1. Mg2SbPO6 (Cmcm): hybrid DFT (HSE06) computed bandgap energy 4.6 eV
2. NiAs-type VS (No. 194): hybrid DFT (HSE06) computed bandgap energy 0.0 eV